First-principles data

We ran r2SCAN+rVV10 on wurtzite-type Al0.75Sc0.25N with gallium substituted on 8.33% of the cation sites (fully relaxed Al32Sc12Ga4N48 supercell, one special quasi-random structure) (remark: this method missed its lab check) and found that its electromechanical coupling kt² is 14.3 %.

We ran DFT (LDA) on wurtzite Al0.75Sc0.25N with Ga on 25% of the cation sites (stress-free, one quasi-random Al24Sc12Ga12N48 cell) (remark: the same calculation in r2SCAN+rVV10 missed its lab check) and found that its electromechanical coupling kt² is 13.4 %.